First-principles data

With DFT (r2SCAN), we obtain for K2PaSbO6 (space group P4/mmm) an in-plane (ab) electron effective mass of 1.6 m_e and a c-axis electron effective mass of 0.81 m_e. With r²SCAN+rVV10, we obtain for NaTlRuBr₆ (space group C2) an electron effective mass m* along a direction tilted 14° from the reciprocal axis a* of 9.0 m_e, an electron effective mass at 14° from the c axis of 11 m_e and an electron effective mass along [010] of 12 m_e. Calculations on BaFeCr₂O₈ (space group C2/m) with r²SCAN+U yield an electron effective mass along [010] of 1.1 m_e, an electron effective mass m* along a direction tilted 2° from the reciprocal axis a* of 1.9 m_e and an electron effective mass at 2° from the c axis of 3.9 m_e. With r²SCAN+rVV10, we obtain for C₁₄H₁₅BrO₄S (space group P1̄) a m_e* at 22° from a of 7.8 m_e, an electron mass 11° off the [11̄1] direction of 9.1 m_e and an electron mass 19° off the [11̄1̄] direction of 43 m_e. Calculations on CmOAt (space group P4/nmm) with r²SCAN+rVV10 yield an in-plane (ab) electron effective mass of 1.6 m_e and a c-axis electron effective mass of 13 m_e. With DFT (r2SCAN), we obtain for CdHf₂TeO₈ (space group Cmmm) an electron effective mass along the a axis of 0.38 m_e, an electron effective mass along [010] of 0.58 m_e and a c-axis electron effective mass of 2.8 m_e. With DFT (r2SCAN), we obtain for K2Tl2OsO6 (space group C2/m) an electron effective mass at 2° from the c axis of 0.27 m_e, an electron effective mass m* along a direction tilted 2° from the reciprocal axis a* of 3.5 m_e and an electron effective mass along [010] of 14 m_e. Calculations on C₁₂H₂₈Cs₂MgN₁₂O₂₂ (space group P1̄) with r²SCAN+rVV10 yield a c-axis electron effective mass of 1.5 m_e and a m_e* at 13° from a of 6.9 m_e. Calculations on Cs₂Ag₃Br₅ (space group C2/m) with r²SCAN+rVV10 yield an electron effective mass along [010] of 0.33 m_e, an electron effective mass m* along a direction tilted 16° from the reciprocal axis a* of 0.38 m_e and an electron effective mass at 16° from the c axis of 0.43 m_e. With r²SCAN+rVV10, we obtain for CsLiY₂S₄ (space group Cmcm) an electron effective mass along the a axis of 0.30 m_e, an electron effective mass along [010] of 0.86 m_e and a c-axis electron effective mass of 1.6 m_e. Calculations on C₁₂H₆N₄O₂S (space group P1̄) with r²SCAN+rVV10 yield an electron mass 20° off the [111] direction of 2.3 m_e, an electron mass 23° off the [011̄] direction of 2.8 m_e and an electron effective mass m* along a direction tilted 36° from the reciprocal axis a* of 4.0 m_e. Calculations on lead hexathiohypodiphosphate (space group P2₁/c) with DFT (r2SCAN) yield a conduction-band effective mass along the bc-plane normal of 0.38 m_e, a c-axis electron effective mass of 1.1 m_e and an electron effective mass along [010] of 1.7 m_e. Calculations on FeScF₅ (space group P2₁/c) with r²SCAN+U yield a m_e* at 7° from a of 31 m_e. Calculations on C₁₉H₁₄Cl₂O₃ (space group P2₁) with r²SCAN+rVV10 yield an electron effective mass along [010] of 2.7 m_e and an electron effective mass along the a axis of 9.8 m_e. With r²SCAN+rVV10, we obtain for Pb₂MgBr₆ (space group C2/m) an electron effective mass along [010] of 0.38 m_e, an electron effective mass at 11° from the c axis of 0.71 m_e and an electron effective mass m* along a direction tilted 11° from the reciprocal axis a* of 1.4 m_e. With DFT (r2SCAN), we obtain for NaPuAs₂O₇ (space group P1) an electron effective mass m_e* (6° off the b-axis) of 18 m_e and an electron mass 11° off the [101] direction of 35 m_e. With r²SCAN+rVV10, we obtain for CsNaLiBr3 (space group Cmcm) an electron effective mass along the a axis of 0.34 m_e, an electron effective mass along [010] of 0.35 m_e and a c-axis electron effective mass of 0.37 m_e. With r²SCAN+rVV10, we obtain for MgMnTe₂ (space group R3m) an in-plane (ab) electron effective mass of 1.6 m_e and a c-axis electron effective mass of 7.2 m_e. Calculations on Nb₃P₆TeO₂₄ (space group R3) with DFT (r2SCAN) yield an in-plane (ab) electron effective mass of 5.2 m_e and a c-axis electron effective mass of 6.8 m_e. With DFT (r2SCAN), we obtain for Ca₂GaIrO₆ (space group P2₁/c) an electron effective mass m* along a direction tilted 13° from the reciprocal axis a* of 3.9 m_e, an electron effective mass at 13° from the c axis of 9.8 m_e and an electron effective mass along [010] of 47 m_e. Calculations on RbInS₂ (space group I4/mcm) with r²SCAN+rVV10 yield an in-plane (ab) electron effective mass of 0.40 m_e and a c-axis electron effective mass of 0.23 m_e. With DFT (r2SCAN), we obtain for monoclinic neodymium dititanate (space group P2₁) an electron effective mass along the a axis of 1.3 m_e and an electron effective mass along [010] of 2.2 m_e. With DFT (r2SCAN), we obtain for Bi₂ZnO₄ (space group C2/m) an electron effective mass m* along a direction tilted 8° from the reciprocal axis a* of 0.37 m_e, an electron effective mass along [010] of 0.43 m_e and an electron effective mass at 8° from the c axis of 1.6 m_e. Calculations on Tl5AsS4Cl2 (space group Amm2) with r²SCAN+rVV10 yield an electron effective mass along the a axis of 0.23 m_e, an electron effective mass along [010] of 0.41 m_e and a c-axis electron effective mass of 1.7 m_e. Calculations on C15H21NO3 (space group P21) with r²SCAN+rVV10 yield an electron effective mass along [010] of 1.1 m_e and an electron effective mass along the a axis of 15 m_e. With DFT (r2SCAN), we obtain for PbCdZnO₄ (space group Imma) a c-axis electron effective mass of 0.18 m_e, an electron effective mass along the a axis of 0.18 m_e and an electron effective mass along [010] of 0.22 m_e. With DFT (r2SCAN), we obtain for Sr₂ScTaO₆ (space group C2/m) an electron effective mass along [010] of 0.46 m_e, a c-axis electron effective mass of 0.54 m_e and a conduction-band effective mass along the bc-plane normal of 4.9 m_e. With DFT (r2SCAN), we obtain for Li2BrCl (space group P-4m2) an in-plane (ab) electron effective mass of 0.51 m_e and a c-axis electron effective mass of 0.46 m_e. With r²SCAN+rVV10, we obtain for CsPb₂NpCl₈ (space group P1̄) an effective electron mass at 5° to the ab-plane normal of 0.56 m_e, an electron mass 11° off the [110] direction of 0.93 m_e and an electron mass 9° off the [11̄0] direction of 2.9 m_e. Calculations on Cs2ThS3 (space group C2/m) with r²SCAN+rVV10 yield an electron effective mass m* along a direction tilted 6° from the reciprocal axis a* of 0.90 m_e, an electron effective mass along [010] of 0.92 m_e and an electron effective mass at 6° from the c axis of 1.4 m_e. With r²SCAN+rVV10, we obtain for potassium trithiostannate (space group P1̄) an electron mass 17° off the [011̄] direction of 0.44 m_e, an electron mass 21° off the [11̄1̄] direction of 0.51 m_e and a m_e* at 20° from a of 0.57 m_e. With DFT (r2SCAN), we obtain for sodium gallium hydride (space group Cmcm) a c-axis electron effective mass of 0.40 m_e, an electron effective mass along the a axis of 0.93 m_e and an electron effective mass along [010] of 1.1 m_e.